First-principles data

Ni2AlSi2 in P-3m1 was studied in r2SCAN+rVV10, where its average volume per atom equals 12.4 Å³ per atom.